DFT results

compound	symmetry	method	result
Ag3As (trisilver arsenide)	Pm-3m, #221	PBE	mean atomic volume 18.4 Å^3/atom
TaN (tantalum(III) nitride)	P6_3/mmc, #194	LAK	density of electronic states g(E) within roughly 0.2 eV on either side of the Fermi level 0.236 states/eV per atom